Calculated properties

* ZnSeO$_{3}$ (#61): PBE0 formation energy -1.1 eV/atom; vs experiment: ZnSeO3 (phase not stated): formation enthalpy = -155.9 kcal/mol (298 K)